Computed values

| compound | space group | functional | result |
|---|---|---|---|
| HoNiGa2 | Cmcm | DFT-r2SCAN | Drude plasma energy ħΩ_p 4.03 eV; rms Fermi velocity ⟨v_F²⟩^(1/2) 5.33 ×10⁵ m/s; product of electrical resistivity ρ and carrier mean free path λ 17.1 ×10⁻¹⁶ Ω m²; ħω_p,min 3.24 eV; Drude plasma energy (maximum over directions) 4.86 eV; ρ × λ (best axis) 11.8 ×10⁻¹⁶ Ω m² |
| Sc12Pt6In | Im-3 | DFT-r2SCAN | Drude plasma energy ħΩ_p 1.40 eV; rms Fermi velocity ⟨v_F²⟩^(1/2) 1.47 ×10⁵ m/s; product of electrical resistivity ρ and carrier mean free path λ 46.5 ×10⁻¹⁶ Ω m²; transport spin polarization -15 % |
| Ca5Ge2As6 | Pbam | DFT-r2SCAN | Drude plasma energy ħΩ_p 0.61 eV; rms Fermi velocity ⟨v_F²⟩^(1/2) 3.00 ×10⁵ m/s; product of electrical resistivity ρ and carrier mean free path λ 475 ×10⁻¹⁶ Ω m²; ħω_p,min 0.22 eV; Drude plasma energy (maximum over directions) 0.84 eV; ρ × λ (best axis) 242 ×10⁻¹⁶ Ω m² |
| SrHgSn | P63mc | DFT-r2SCAN | Drude plasma energy ħΩ_p 1.42 eV; rms Fermi velocity ⟨v_F²⟩^(1/2) 5.46 ×10⁵ m/s; product of electrical resistivity ρ and carrier mean free path λ 155 ×10⁻¹⁶ Ω m²; ħω_p,min 1.10 eV; Drude plasma energy (maximum over directions) 1.56 eV; ρ × λ (best axis) 138 ×10⁻¹⁶ Ω m² |
| Ta3Cr2Ru | P4/mmm | DFT-r2SCAN | Drude plasma energy ħΩ_p 4.84 eV; rms Fermi velocity ⟨v_F²⟩^(1/2) 5.57 ×10⁵ m/s; product of electrical resistivity ρ and carrier mean free path λ 12.6 ×10⁻¹⁶ Ω m²; ħω_p,min 4.24 eV; Drude plasma energy (maximum over directions) 5.11 eV; ρ × λ (best axis) 11.1 ×10⁻¹⁶ Ω m² |
| Ta2Ni2Pt | P4/mbm | DFT-r2SCAN | Drude plasma energy ħΩ_p 3.96 eV; rms Fermi velocity ⟨v_F²⟩^(1/2) 3.86 ×10⁵ m/s; product of electrical resistivity ρ and carrier mean free path λ 12.6 ×10⁻¹⁶ Ω m²; ħω_p,min 2.73 eV; Drude plasma energy (maximum over directions) 5.66 eV; ρ × λ (best axis) 6.19 ×10⁻¹⁶ Ω m² |
| Fe5Pd5Pt2 | C2/m | DFT-r2SCAN | Drude plasma energy ħΩ_p 4.68 eV; rms Fermi velocity ⟨v_F²⟩^(1/2) 4.50 ×10⁵ m/s; product of electrical resistivity ρ and carrier mean free path λ 14.0 ×10⁻¹⁶ Ω m²; ħω_p,min 4.46 eV; Drude plasma energy (maximum over directions) 4.94 eV; ρ × λ (best axis) 13.1 ×10⁻¹⁶ Ω m² |
| Sr3AuAl3Si2 | P-62m | DFT-r2SCAN | Drude plasma energy ħΩ_p 1.93 eV; rms Fermi velocity ⟨v_F²⟩^(1/2) 4.78 ×10⁵ m/s; product of electrical resistivity ρ and carrier mean free path λ 63.9 ×10⁻¹⁶ Ω m²; ħω_p,min 1.93 eV; Drude plasma energy (maximum over directions) 1.94 eV; ρ × λ (best axis) 59.0 ×10⁻¹⁶ Ω m² |